Simulation summary

Crystal & Symmetry & Theory & Volume [A^3/atom] \\
\hline
Y$_{3}$Pa$_{3}$Ge$_{2}$Si$_{9}$ & #25 & DFT-r2SCAN & 19.5 \\
NiZnSi & P4/nmm & DFT-r2SCAN & 13.2 \\